We ran r2SCAN meta-GGA on HfPdAs in I4/mmm, no. 139 and found that its avg. Im ε_inter for λ from 800 to 2500 nm is 27.
We ran r2SCAN meta-GGA on WMo6 in I4/mmm and found that its avg. Im ε_inter for λ from 800 to 2500 nm is 19.